Pd substituting for Ni in Ni3C (P6322) (1 in 18) was studied in r2SCAN meta-GGA, where its density of states N(E) averaged over approximately E$_{F}$ ± 0.4 eV equals 0.631 states/eV per atom.
Within MS0, the neutral oxygen vacancy (next to 1 Fe) in rhombohedral LiFePb$_{2}$O$_{6}$ (R3) (supercell size: 40 atoms, reference: pure elements) (remark: doubtful: it includes the strain energy of another functional's geometry) is found to have a defect formation enthalpy ΔH$_{f}$ of 2.73 eV.